First-principles data

Sc2Rh4CdAl (P4/mmm), on the lattice of Sc2Rh4TlAl by MACE-MPA-0 (machine-learned potential) -> bulk modulus B_0 140 GPa
MnFe7 (I4/mmm), shear strain of +3.6% between the [100] and [001] directions by PBEsol -> DOS near E_F (about ±0.2 eV) 0.992 states/eV per atom, electron spin polarization in an energy window around E_F 42.87 %, maximum atom-resolved spin moment 2.253 Bohr magnetons, E_strain 6.362 meV/atom, stress in shear 5.269 GPa
B1 InAs by RPA@r2SCAN -> ΔH_f -0.10 eV atom⁻¹; vs lab value: InAs (F-43m): formation enthalpy -58.6 kJ/mol (298 K)
Pt3Zn7 (Amm2) by PET-OMat-S (machine-learned potential) -> ΔH_f -0.36 eV atom⁻¹
BaAg2SnSi (I4mm) by r2SCAN-L -> ΔH_f -0.30 eV atom⁻¹
In3Ga2As3Sb2 (Imm2), -1.5% [010] uniaxial strain by TM -> E_strain 1.525 meV/atom, stress along the uniaxial loading direction (positive for tension) -1.059 GPa
La2Ir3Pd4 (Fmmm) by r2SCAN -> density 12.69 g/cc, ⟨d_NN⟩ 2.754 Å, unit-cell parameter a 5.253 Å, cell parameter along the b axis 9.313 Å, lattice constant c 13.70 Å, ⟨d_NN⟩ (Ir site, 8-fold coordination) 2.703 Å
CsAuTeSe2 (C2/c) by PBEsol+D3 -> mean atomic volume 29.6 Å³ per atom